crystal & space group & system & method & base-10 logarithm of the sodium tracer diffusivity D* (or its upper bound) at 600 K and 2% vacancies on the Na sublattice, by MD using a DFT-corrected machine-learning potential [cm²/s] & log₁₀ of the 600 K Na ionic conductivity σ (Na vacancy fraction 2%, may be an upper limit) [log₁₀ of S/cm] & E$_{a}$ for Na diffusion (2% Na-site vacancies, DFT-corrected MLIP-MD) [eV] \\
\hline
cubic Na$_{2}$O & Fm-3m & element: Na, temperature: 600, vacancies: 2 & PET-MAD corrected by r2SCAN, by classical dynamics & -6.47 & -1.07 & 0.24 \\